The Y-F pair (Y_Hf–F_O) in orthorhombic HfO2 (space group Pca2_1) (charge -1, spin 1/2, on the O site with 3 Hf at a mean 2.10 Å, about C1 symmetry, nucleus: Hf with 7 O at 2.06 to 2.25 Å, 3.15 Å from the atom with the most spin) was studied in r2SCAN on HSE06 geometries (remark: this charge is never the stable one; the electron may be partly the host's own), where its net spin within the atom's Voronoi cell equals 0.218 electrons.
Within PBEsol on HSE06 geometries, the Si-N pair (Si_C–N_C) in 4H-SiC (space group P6_3mc) (4H polytype, charge 0, spin 1/2, on the hexagonal site of C and the quasi-cubic site of C, about Cs symmetry, nucleus: Si with 3 C at 1.87 to 1.90 Å and 1 N at 1.88 Å, 2.78 Å from the atom with the most spin) (remark: this charge is never the stable one) is found to have a net spin within the atom's Voronoi cell of 0.079 electrons.